rhombohedral ordered MgSe$_{0.5}$Te$_{0.5}$ [R$\bar{3}$m], (11$\bar{2}$0) surface, 8.0 Å film by HSE06 -> calculated direct gap E$_g$,dir 1.944 eV
InSb$_2$Se, neutral Se antisite on the In site in a sheet, 36-atom cell by r2SCAN (remark: doubtful) -> electron work function 5.5 eV
Nb4O5 [P42/nmc], Sb substituting for Nb, 1 in 16 by vdW-DF-cx -> density of electronic states g(E) within roughly 0.4 eV on either side of the Fermi level 0.347 states/eV per atom
rhombohedral NiAuSn$_6$ [R$\bar{3}$] by PET-OMat-S (machine-learned potential) -> bulk modulus K 58 GPa
hexagonal La$_6$ZnBi$_2$ [P$\bar{6}$2m], (10$\bar{1}$0) surface, 22.4 Å film by HSE06 (remark: doubtful: it includes the strain energy of another functional's geometry) -> surface energy 0.7 J/m²
Zr2PtGe [P21/m] by PBEsol -> elastic-constant Debye temperature T$_D$ 321.2 K
double perovskite Ca$_2$AlNbO$_6$, (010) surface, 10.8 Å film by r²SCAN+D3(BJ) -> ionization potential (IP) 6.2 eV
triclinic ordered Ta$_{1.6}$Nb$_{0.4}$C [P$\bar{1}$], substitutional Hf impurity at the Ta site (site 1 of 4), 1 in 16 by MS-PBEl (remark: doubtful: it includes the strain energy of another functional's geometry) -> substitution energy -0.1 eV
BeZn3Te4 [I-42m] by SevenNet-0+D3(BJ) (machine-learned potential) -> average volume per atom 27 Å3/atom
Mg3CdSn2O8 [Pm] by PBEsol -> Voigt–Reuss–Hill shear modulus 68.37 GPa, modulus of elasticity (Hill average) 173.3 GPa, frequency of the highest optical mode at Γ in the computed cell 663.4 1/cm, mixing enthalpy with respect to Pbam Cd$_2$SnO$_4$ and Pbam Mg$_2$SnO$_4$ 18.85 meV atom⁻¹, ν$_H$ 0.267, v$_L$ (polycrystal) 6.189 km s⁻¹
monoclinic SrIn$_2$I$_4$ [C2/m] by HSE06 -> formation energy per atom -1.2 eV atom⁻¹
orthorhombic ordered Sn$_{0.25}$Si$_{0.75}$ [Pmmn], (100) surface, 10.1 Å film, hydrogen-capped by LDA -> calculated band gap 1.1 eV
orthorhombic La$_5$Co$_2$Ge [Fmmm], neutral La-site vacancy (14-fold site), 32-atom cell, from the pure elements by LDA (remark: doubtful: it includes the strain energy of another functional's geometry) -> energy of formation 1.1 eV
trigonal ZrPdAs [P31m], neutral As self-interstitial, 27-atom cell by HSE06 -> density of electronic states g(E) within roughly 0.4 eV on either side of the Fermi level 0.344 states/eV per atom
tetragonal Ca$_2$Ir$_3$ZnGa$_4$ [P$\bar{4}$m2], neutral Ir antisite on the Ca site, 30-atom cell, from the pure elements by r2SCAN -> energy of formation 3.7 eV
AgZn2GaS2Se2 [Cm] by HSE06 -> average volume per atom 23 Å3/atom
TiTaMo2 [Cmcm], (110) surface, 10.3 Å film by r2SCAN -> surface energy 3.0 J/m²
Sr2Pt3NiAl4 [P-4m2], neutral Al-on-Sr antisite, 30-atom cell by HSE06 -> density of electronic states g(E) within roughly 0.4 eV on either side of the Fermi level 0.422 states/eV per atom
hexagonal YPdZn [P$\bar{6}$2m] by PBEsol -> average volume per atom 19 Å3/atom
InBi4Te7 [P-3m1], W substituting for Bi (site 1 of 2), 25% W by r²SCAN+D3(BJ) -> density of electronic states g(E) within roughly 0.4 eV on either side of the Fermi level 0.419 states/eV per atom
monoclinic ZnC$_4$H$_2$O$_4$ [C2/c], substitutional P impurity at the C site (next to 1 H), 4.17% P by HSE06 -> calculated energy gap between occupied and unoccupied states 2.259 eV, net spin magnetisation per cell 1 Bohr magnetons, largest local magnetic moment (spin contribution) 0.155 Bohr magnetons
BaAg2Zn2 [I4/mmm], (100) surface, 9.4 Å film by HSE06 -> density of electronic states g(E) within roughly 0.2 eV on either side of the Fermi level 0.380 states/eV per atom
monoclinic Rb$_2$Se$_5$ [C2/m], (010) surface, 8.5 Å film by WC -> ionization potential (IP) 4.3 eV
monoclinic ordered Hf$_{0.5}$Ti$_{0.5}$S$_2$ [P2$_1$], (100) surface, 17.4 Å film by HSE12 -> CBM depth below vacuum 5.3 eV
tetragonal TiNbCo$_4$Al$_2$ [P$\bar{4}$m2], substitutional Ag impurity at the Ti site, 1 in 4 by SevenNet-0 (machine-learned potential) -> substitution energy 1.7 eV
Hf$_6$ZnSn$_2$, (10$\bar{1}$0)-oriented film, about 13 Å thick (on the ordered crystal's own axes), with Pb for the outermost Sn by HSEsol -> calculated band gap 0.0 eV
tetragonal InGaAsSb [P$\bar{4}$m2], substitutional Sn impurity at the As site (next to 4 Ga), 1 in 8 by r2SCAN -> calculated energy gap between occupied and unoccupied states 0.000 eV
tetragonal NpFe$_2$Si$_2$ [I4/mmm] by LDA -> density of electronic states g(E) within roughly 0.2 eV on either side of the Fermi level 2.277 states/eV per atom, spin polarization P close to the Fermi level 71.39 %, largest local magnetic moment (spin contribution) 2.937 Bohr magnetons
tetragonal SrMg$_2$Sn$_2$ [P4/nmm], neutral Sn antisite on the Mg site (5-fold site), 30-atom cell, from the pure elements by MACE-MPA-0 (machine-learned potential) -> energy of formation 0.6 eV
orthorhombic In$_4$GaP$_4$Sb [Imm2], (100) surface, 6.3 Å film by HSE06 -> ionization potential (IP) 4.9 eV
monoclinic ordered Sn$_{0.25}$Ge$_{0.75}$O$_2$ [C2], substitutional Ga impurity at the Ge site (site 2 of 2), 1 in 6 by r2SCAN -> net spin magnetisation per cell 1 Bohr magnetons, largest local magnetic moment (spin contribution) 0.211 Bohr magnetons
YSc2Ir3 [P4/mmm], (110) surface, 9.2 Å film by r2SCAN -> electron work function 4.0 eV